1. FrCsKNbO4 (I-4): r²SCAN formation energy -2.34 eV per atom
2. Cd4ZnS3Se2 (Cm): r2SCAN+SOC (remark: doubtful: it includes the strain energy of another functional's geometry) formation energy -0.81 eV per atom
3. Nb4V2C3 (P31m): GGA-PBEsol formation energy -0.49 eV per atom
4. HfZr2Ni4Ge2Si2 (Immm): AM05 (remark: doubtful: it includes the strain energy of another functional's geometry) formation energy -0.89 eV per atom
5. Nb2W2Mo3 (C2/m): vdW-DF-cx (remark: doubtful: it includes the strain energy of another functional's geometry) formation energy -0.08 eV per atom
6. RuRhCo3 (Cm): WC (remark: doubtful: it includes the strain energy of another functional's geometry) formation energy 0.14 eV per atom
7. Ta5Re6Si (Cmmm): r²SCAN formation energy -0.42 eV per atom
8. Sc5GeS5 (C2/m): r²SCAN formation energy -2.01 eV per atom
9. PtPd2Au (C2/m): HSE (remark: doubtful: it includes the strain energy of another functional's geometry) formation energy -0.05 eV per atom
10. AgBS2 (R3c): LDA (remark: doubtful: it includes the strain energy of another functional's geometry) formation energy -0.36 eV per atom
11. Sr3RhC3P2N (Pm): r²SCAN formation energy -0.46 eV per atom
12. Zr2Pd2AlSb (I-42d): LDA (remark: doubtful: it includes the strain energy of another functional's geometry) formation energy -0.82 eV per atom
13. Mg6CdZnO8 (C2/m): GGA-PBEsol formation energy -2.35 eV per atom
14. YLuSb2O8 (C2): HSE formation energy -2.41 eV per atom
15. PdFe4Pt2 (Cm): r²SCAN (remark: doubtful: it includes the strain energy of another functional's geometry) formation energy -0.19 eV per atom
16. Mo3Cr4 (I4/mmm): HSE (remark: doubtful: it includes the strain energy of another functional's geometry) formation energy 0.68 eV per atom